DFT results

Task: estimate the DFT-PBE result for hcp cobalt in P6₃/mmc, #194.
Answer: net magnetic moment 1.62 μB per atom
Experimentally, it has a saturation moment per atom of 1.7 μB (0 K).

Task: estimate the DFT-r2SCAN result for hcp nickel in P6₃/mmc, #194.
Answer: net magnetic moment 0.71 μB per atom
Experiment gives Ni (fcc, Fm-3m) a saturation moment per atom of 0.606 μB (0 K).

Task: estimate the DFT-PBE result for MnTa in Cmmm, #65.
Answer: net magnetic moment 0.28 μB per atom

Task: estimate the optB88-vdW result for the (110) surface of Ca2Ti2MnO8 in C2/m (15.6 Å film).
Answer: net magnetic moment 0.23 μB per atom